Calculated properties

[r²SCAN+U] orthorhombic Sr3AcMn2O8 in Amm2, orthorhombic, temperature: 300 K: frequency below which heat is carried in 100 nm grains (50%) = 76 cm-1, frequency below which heat is carried in 100 nm grains (90%) = 423 cm-1
[r2SCAN] SrMn2S4 in Fdd2, at 600 K: frequency below which heat is carried in 100 nm grains (50%) = 45 cm-1, frequency below which heat is carried in 100 nm grains (90%) = 128 cm-1